compound	symmetry	system	theory	result
t-hafnium oxide(100) surface	-	3.5 Å slab	PBE0@PBE	ionization potential 7.52 eV
Co3Cu	Pm-3m, No. 221	-	PBE	bulk modulus 185 GPa